Relaxed structures from a DFT study of Al in place of Hf at the 180° domain wall on (010) in polar orthorhombic (Pca21) Hf0.5Zr0.5O2

They can include metastable forms and reference structures, such as a clean host or a free molecule. Learned potentials proposed many of the starting structures, and made any amorphous part.

The defect with the wall at one place (AlHf35O144Zr36, charge -1), relaxed in r2SCAN+rVV10:
216
Lattice="5.0963 5.1984 0 -5.0963 5.1984 0 -0.0008 0.0003 45.0841" pbc="T T T"
O 1.215 3.754 0.008
O -1.315 4.045 0.009
O 3.781 4.045 0.009
O -3.888 6.262 0.015
O 1.208 6.262 0.015
O 1.215 8.953 0.008
Hf 0.003 2.522 1.2
Zr -2.518 5.282 1.219
Zr 2.578 5.282 1.219
Hf 0.003 7.72 1.2
O 1.745 1.915 2.218
O 1.745 7.114 2.218
O -0.796 5.977 2.252
O 4.3 5.977 2.252
O -0.884 3.413 2.78
O -3.432 4.476 2.825
O 1.664 4.476 2.825
O -0.884 8.612 2.78
Zr -2.603 2.747 3.863
Zr 2.493 2.747 3.863
Hf -0.059 5.061 3.876
Hf -0.059 10.259 3.876
O -3.859 6.397 4.846
O 1.237 6.397 4.846
O -1.296 1.409 4.85
O -1.296 6.608 4.85
O 1.234 3.811 5.222
O -1.295 3.993 5.221
O 3.801 3.993 5.22
O 1.234 9.009 5.222
Hf -0.028 2.438 6.204
Zr -2.577 5.356 6.213
Zr 2.519 5.356 6.213
Hf -0.028 7.636 6.204
O 1.814 1.936 7.167
O -0.721 5.9 7.193
O 4.376 5.9 7.193
O 1.814 7.134 7.167
O -0.732 3.307 7.878
O -3.289 4.525 7.904
O 1.808 4.525 7.904
O -0.732 8.505 7.878
Zr -2.575 2.751 8.884
Zr 2.522 2.751 8.885
Hf -0.029 5.027 8.889
Hf -0.029 10.225 8.889
O -1.279 1.369 9.831
O -3.842 6.407 9.827
O 1.255 6.407 9.827
O -1.279 6.568 9.831
O 1.244 3.812 10.238
O -1.287 3.963 10.237
O 3.809 3.963 10.237
O 1.244 9.01 10.238
Hf -0.016 2.416 11.205
Zr -2.565 5.348 11.215
Zr 2.531 5.348 11.216
Hf -0.016 7.615 11.204
O 1.838 1.927 12.155
O -0.696 5.879 12.18
O 4.4 5.879 12.181
O 1.838 7.126 12.155
O -0.705 3.287 12.879
O -3.261 4.515 12.906
O 1.833 4.514 12.905
O -0.705 8.486 12.879
Zr -2.558 2.737 13.89
Zr 2.539 2.737 13.889
Hf -0.012 5.011 13.891
Hf -0.011 10.209 13.894
O -1.259 1.354 14.826
O -3.823 6.393 14.824
O 1.274 6.391 14.819
O -1.26 6.553 14.822
O 1.257 3.796 15.231
O -1.273 3.947 15.232
O 3.821 3.951 15.23
O 1.257 8.994 15.232
Hf -0.002 2.406 16.209
Zr -2.545 5.333 16.222
Zr 2.54 5.331 16.218
Hf -0.003 7.598 16.211
O 1.84 1.905 17.158
O -0.683 5.861 17.178
O 4.39 5.879 17.191
O 1.843 7.106 17.157
O -0.695 3.274 17.877
O -3.258 4.485 17.886
O 1.838 4.491 17.892
O -0.709 8.479 17.86
Zr -2.528 2.708 18.892
Zr 2.541 2.721 18.897
Hf 0.014 5.001 18.91
Hf 0.007 10.195 18.878
O -3.811 6.356 19.819
O 1.316 6.356 19.844
O -1.232 6.557 19.82
O -1.225 1.354 19.887
O 1.26 3.761 20.222
O -1.268 3.958 20.225
O 3.835 3.963 20.207
O 1.264 8.951 20.19
Zr -2.575 5.302 21.219
Hf -0.008 7.62 21.201
Hf -0.002 2.389 21.265
Zr 2.603 5.315 21.27
O 1.809 1.906 22.137
O 1.736 7.045 22.215
O -0.839 5.971 22.257
O 4.335 5.922 22.401
O -0.794 3.341 22.825
O -3.401 4.504 22.808
O 1.716 4.489 22.825
O -0.739 8.537 22.807
Al 0.106 10.094 23.741
Zr 2.579 2.718 23.807
Hf 0.005 5.103 23.843
Zr -2.521 2.69 23.854
O 0.998 1.077 24.874
O 3.846 4.276 24.948
O 1.238 3.674 25.044
O 1.089 6.369 25.019
O 1.207 8.889 25.007
O -1.351 4.205 25.051
O -1.458 6.714 25.097
O -1.563 1.607 25.285
Hf -0.154 2.729 26.218
Zr -2.809 5.215 26.165
Zr 2.454 5.175 26.187
Hf -0.143 7.939 26.191
O 3.236 3.366 27.208
O -1.832 3.398 27.312
O 0.7 4.46 27.276
O 0.656 9.647 27.278
O 0.781 1.795 27.745
O -1.82 5.978 27.823
O 0.73 7.051 27.799
O 3.276 5.953 27.892
Hf -0.093 5.369 28.83
Zr -2.614 7.69 28.829
Zr 2.469 7.69 28.848
Hf -0.079 0.175 28.876
O 1.182 3.815 29.866
O -1.345 4.041 29.897
O 3.749 4.023 29.864
O 1.18 9.026 29.877
O 1.158 1.24 30.224
O 1.144 6.419 30.239
O -1.385 6.632 30.236
O -1.37 1.426 30.26
Hf -0.085 2.789 31.195
Zr -2.639 5.078 31.197
Zr 2.453 5.07 31.188
Hf -0.088 7.972 31.191
O -1.916 3.298 32.202
O 3.18 3.293 32.191
O 0.629 4.503 32.225
O 0.619 9.704 32.216
O 0.62 1.91 32.898
O -1.915 5.881 32.926
O 3.171 5.876 32.927
O 0.614 7.112 32.903
Hf -0.081 0.181 33.874
Hf -0.077 5.38 33.88
Zr -2.625 7.654 33.864
Zr 2.471 7.651 33.865
O 1.194 3.833 34.86
O -1.337 3.991 34.859
O 3.759 3.99 34.857
O 1.193 9.032 34.857
O 1.179 1.228 35.258
O -1.354 1.395 35.263
O 1.179 6.426 35.263
O -1.355 6.595 35.263
Hf -0.068 2.771 36.196
Zr 2.479 5.049 36.199
Zr -2.619 5.05 36.198
Hf -0.067 7.97 36.195
O -1.9 3.277 37.192
O 3.197 3.277 37.193
O 0.641 4.487 37.219
O 0.64 9.687 37.218
O 0.622 1.898 37.9
O -1.913 5.863 37.925
O 3.184 5.863 37.925
O 0.621 7.097 37.9
Hf -0.074 0.162 38.881
Hf -0.074 5.36 38.88
Zr -2.621 7.641 38.87
Zr 2.475 7.641 38.87
O 1.197 3.805 39.876
O -1.333 3.988 39.875
O 3.764 3.988 39.875
O 1.197 9.004 39.876
O -1.344 1.404 40.248
O -3.907 6.387 40.244
O 1.189 6.387 40.244
O -1.344 6.602 40.248
Hf -0.045 2.738 41.209
Zr -2.596 5.051 41.221
Zr 2.5 5.051 41.221
Hf -0.045 7.936 41.209
O -1.76 3.329 42.275
O 0.789 4.377 42.322
O -1.76 8.527 42.275
O 0.789 9.576 42.322
O 0.686 1.819 42.84
O 0.686 7.017 42.84
O -1.855 5.885 42.874
O 3.242 5.886 42.874
Zr 2.403 2.518 43.863
Hf -0.117 5.275 43.883
Hf 4.98 5.275 43.883
Zr 2.403 7.716 43.863
O -1.329 1.537 45.077
O -1.329 6.735 45.077

The defect with the wall at one place (AlHf35O144Zr36, charge -1), relaxed in r2SCAN+rVV10:
216
Lattice="5.0963 5.1984 0 -5.0963 5.1984 0 -0.0008 0.0003 45.0841" pbc="T T T"
O 1.224 3.757 0.005
O -1.305 4.049 0.014
O 3.792 4.049 0.014
O -3.892 6.266 0.012
O 1.204 6.266 0.012
O 1.224 8.955 0.005
Hf 0.003 2.527 1.19
Zr -2.514 5.291 1.209
Zr 2.582 5.291 1.209
Hf 0.003 7.726 1.19
O 1.752 1.93 2.212
O -0.79 5.985 2.247
O 4.306 5.985 2.247
O 1.752 7.128 2.212
O -0.864 3.419 2.782
O -3.414 4.493 2.827
O 1.683 4.493 2.827
O -0.864 8.618 2.782
Zr -2.592 2.76 3.854
Zr 2.504 2.76 3.854
Hf -0.047 5.073 3.869
Hf -0.047 10.272 3.869
O -1.285 1.422 4.847
O -3.849 6.413 4.842
O 1.247 6.413 4.842
O -1.285 6.62 4.847
O 1.249 3.825 5.219
O -1.282 4.007 5.218
O 3.814 4.007 5.218
O 1.249 9.024 5.219
Hf -0.015 2.453 6.196
Zr -2.564 5.372 6.204
Zr 2.532 5.372 6.203
Hf -0.015 7.652 6.196
O 1.829 1.952 7.164
O -0.707 5.917 7.19
O 4.389 5.917 7.19
O 1.829 7.151 7.164
O -0.711 3.324 7.876
O -3.269 4.543 7.901
O 1.827 4.543 7.901
O -0.711 8.522 7.876
Zr -2.554 2.77 8.875
Zr 2.542 2.77 8.875
Hf -0.008 5.046 8.881
Hf -0.008 10.244 8.881
O -1.259 1.389 9.827
O -3.822 6.428 9.824
O 1.274 6.428 9.824
O -1.259 6.588 9.827
O 1.268 3.832 10.235
O -1.264 3.983 10.234
O 3.832 3.984 10.234
O 1.268 9.031 10.235
Hf 0.006 2.438 11.197
Zr -2.542 5.37 11.206
Zr 2.554 5.37 11.206
Hf 0.007 7.637 11.196
O -0.673 0.704 12.178
O 1.863 1.95 12.152
O -0.672 5.902 12.176
O 1.863 7.149 12.151
O -0.676 3.31 12.876
O -3.233 4.54 12.902
O 1.862 4.539 12.901
O -0.675 8.509 12.876
Zr -2.529 2.762 13.88
Zr 2.569 2.763 13.879
Hf 0.018 5.036 13.883
Hf 0.019 10.234 13.886
O -1.23 1.38 14.821
O -3.795 6.42 14.82
O 1.302 6.419 14.815
O -1.231 6.579 14.818
O 1.289 3.824 15.228
O -1.241 3.973 15.228
O 3.853 3.977 15.227
O 1.29 9.022 15.229
Hf 0.03 2.433 16.199
Zr -2.513 5.362 16.211
Zr 2.573 5.361 16.208
Hf 0.03 7.626 16.203
O -0.671 0.709 17.185
O 1.875 1.935 17.152
O -0.647 5.889 17.171
O 1.881 7.138 17.15
O -0.657 3.302 17.875
O -3.217 4.52 17.886
O 1.875 4.523 17.887
O -0.667 8.507 17.858
Zr -2.491 2.744 18.883
Zr 2.576 2.756 18.887
Hf 0.048 5.028 18.9
Hf 0.045 10.228 18.871
O -3.777 6.396 19.817
O 1.349 6.394 19.826
O -1.199 6.583 19.806
O -1.188 1.386 19.877
O 1.3 3.8 20.218
O -1.227 3.985 20.229
O 3.874 3.991 20.201
O 1.306 8.995 20.191
Zr -2.527 5.346 21.207
Zr 2.641 5.358 21.248
Hf 0.038 7.644 21.178
Hf 0.042 2.418 21.261
O 1.876 1.956 22.124
O -0.761 5.986 22.226
O 1.815 7.106 22.172
O -0.695 0.746 22.375
O -0.733 3.363 22.847
O -3.32 4.549 22.826
O 1.76 4.537 22.818
O -0.665 8.579 22.796
Al 0.149 10.107 23.721
Zr -2.499 2.75 23.837
Zr 2.638 2.817 23.779
Hf 0.024 5.11 23.843
O 1.057 1.091 24.817
O 3.887 4.332 24.95
O 1.203 6.364 24.925
O -1.352 6.775 24.98
O 1.233 8.924 25.037
O 1.298 3.71 25.094
O -1.281 4.234 25.137
O -1.494 1.7 25.239
Zr -2.758 5.337 26.125
Hf -0.045 2.65 26.228
Zr 2.556 5.267 26.205
Hf -0.022 7.82 26.209
O -1.32 8.81 27.421
O 1.188 1.561 27.459
O -3.848 4.187 27.483
O 1.272 4.215 27.523
O -1.394 6.219 27.524
O 1.165 6.787 27.519
O -1.208 3.569 27.619
O 3.708 6.192 27.671
Zr 2.521 2.599 28.709
Hf -0.063 5.2 28.698
Hf -0.005 10.384 28.745
Zr 2.538 7.759 28.757
O 1.219 3.665 29.949
O 3.772 4.119 29.908
O 1.215 8.87 29.941
O -1.321 4.15 29.988
O 1.067 1.119 30.076
O 1.054 6.3 30.109
O -1.484 6.707 30.125
O 3.608 6.697 30.212
Hf -0.127 2.733 31.191
Zr -2.693 5.107 31.198
Zr 2.409 5.092 31.181
Hf -0.126 7.899 31.175
O -1.878 3.327 32.245
O 3.221 3.31 32.21
O 0.643 9.641 32.23
O 0.666 4.44 32.256
O 0.699 1.832 32.82
O 0.687 7.043 32.833
O -1.846 5.91 32.867
O 3.227 5.893 32.885
Zr 2.473 7.644 33.848
Zr -2.621 7.654 33.839
Hf -0.079 0.149 33.851
Hf -0.073 5.35 33.86
O 1.192 3.801 34.862
O -1.339 3.994 34.867
O 3.756 3.989 34.86
O 1.189 9.002 34.857
O 1.17 1.204 35.231
O -1.359 1.39 35.246
O 1.168 6.401 35.244
O -1.364 6.593 35.24
Hf -0.072 2.753 36.187
Zr -2.626 5.044 36.189
Zr 2.474 5.04 36.191
Hf -0.073 7.951 36.186
O -1.894 3.271 37.193
O 3.204 3.271 37.193
O 0.648 4.469 37.221
O 0.645 9.669 37.217
O 0.632 1.881 37.888
O -1.905 5.856 37.913
O 3.19 5.856 37.916
O 0.63 7.082 37.89
Hf -0.073 0.15 38.87
Hf -0.073 5.349 38.869
Zr -2.62 7.633 38.86
Zr 2.475 7.633 38.86
O 1.2 3.794 39.875
O -1.331 3.982 39.873
O 3.766 3.982 39.873
O 1.2 8.993 39.874
O -1.344 1.399 40.241
O -3.907 6.374 40.237
O 1.189 6.374 40.237
O -1.345 6.597 40.242
Hf -0.042 2.729 41.2
Zr -2.593 5.045 41.215
Zr 2.503 5.045 41.215
Hf -0.042 7.927 41.2
O -1.742 3.33 42.279
O 0.807 4.36 42.328
O -1.741 8.529 42.279
O 0.807 9.558 42.327
O 0.695 1.805 42.828
O 0.694 7.004 42.829
O -1.848 5.884 42.867
O 3.248 5.884 42.866
Zr 2.401 2.519 43.851
Hf -0.113 5.272 43.874
Hf 4.983 5.272 43.874
Zr 2.401 7.717 43.851
O -1.33 1.541 45.069
O -1.33 6.74 45.069
